Computed values

Compound  System  Functional  Remark  Mean Bader charge per added bromine atom bonded to 1 Al [e]  Average Br–Al distance for added Br with 1 bonded Al neighbours [Å]
a rearranged form of amorphous Al2O3 with OH, after replacing 1.8 OH per nm² by Br  1.11 nm² cell  r2SCAN+rVV10  a rebuilt layer, which a real surface needn't reach; one patch of a glass that a learned potential made  -0.80  2.326